Computed values

* BeGa2O4 (space group R-3), interstitial H: derived from HSE06, and from the study of a defect (r2SCAN, against HSE06's band edges) formation energy of H⁺ at hydrogen's donor level 2.14 eV
* BiCuOS (space group P4/nmm): r²SCAN formation energy -0.76 eV/atom
* RbHfAsS (space group P21/c): r²SCAN volume 25.7 Å³/atom
* Sc2S3 (space group P21/m): r2SCAN+rVV10 magnetic moment 0.00 μB/atom